HLE17 gives Cu7Zn (Fm-3m) a density of states within about 0.4 eV of the Fermi level of 0.257 states/eV per atom.
r2SCAN+D3(BJ) predicts that a 2D slab of Mo1 S3 Se1 V1 (Cm, no. 8) (2-layer stack) (remark: doubtful) has a work function of 6.11 eV.